Calculated properties

- hydrogen interstitial (H_i) in low-density amorphous InGaZnO₄, density 4.75 g/cc, mean over samples, Fermi level at the conduction band minimum, against ½H2: HSE06 (relaxed in HSE06) (remark: a learned potential made the glass; not checked against measurements) formation energy at the most stable site in charge state +1 -0.96 eV, formation energy at the most stable site in charge state -1 (hydride only at charge -1) 0.09 eV